Calculated properties

compound  symmetry  method  shear modulus of elasticity [GPa]  tensile modulus [GPa]
Hg2CdZnS4  I-4  r²SCAN+rVV10  18  50
lanthanum tin oxide LaSnO  P4/nmm  r2SCAN  29  75
hafnium tungsten arsenide Hf9W4As  P63/mmc  r2SCAN  72  187
La3Nb8O24  C2/m  r2SCAN  78  206